Computed values

rev-vdW-DF2 gives the ligand-dissociation step Mo(cyclo[CCHCHCHCHCH])(CO)3* ⟶ Mo(CO)3* + cyclo[CCHCHCHCHCH]* at the Mo(110) surface (remark: this method missed its lab check) an activation energy from the adsorbed reactant of 0.45 eV.
r2SCAN+rVV10//rev-vdW-DF2 gives the reaction SiN(C(CH3)(NCH3))(CH3)* → Me-amd* + Si* on Si-terminated NiSi2(111) (Me-amd: N,N'-dimethylacetamidinate) (remark: the same calculation in rev-vdW-DF2 missed its lab check) an activation energy from the adsorbed reactant of 0.83 eV.
RPBE//rev-vdW-DF2 gives O3(ads) → O2(ads) + O(ads) on the Pt(111) surface (remark: it probably has a faster way to split) an activation energy from the adsorbed reactant of 0.12 eV and a transition-state energy relative to the gas-phase reactant of -0.90 eV.
rev-vdW-DF2 gives BH2(ads) → BH(ads) + H(ads) on the W(110) surface (remark: this method missed its lab check) an activation energy from the adsorbed reactant of 0.37 eV.